{"formula": "PdMnS2", "sg": "R-3m", "case": "(10-10) surface, 5.4 Å thin film", "xc": "HISS", "calculated electronic band gap [eV]": 0.00}
{"formula": "fluorite neptunia", "xc": "LDA (VWN)", "largest single-site spin moment (m_max) [Bohr magnetons]": 2.820}